DFT results

Crystal  Symmetry  System  Functional  Result
tetragonal Mg3SSe2  No. 119  -  DFT (PBEsol)  Voigt–Reuss–Hill shear modulus 15.99 GPa; E_Hill 43.45 GPa; C11 78.67 GPa; C12 30.43 GPa; C13 45.47 GPa
trigonal W3MoS3Se5  No. 156  -3% uniaxial strain along [11-20]  SevenNet-l3i5+D3(BJ) (machine-learned potential)  strain energy Es 7.332 meV per atom; uniaxial stress (+ tensile, − compressive) -4.153 GPa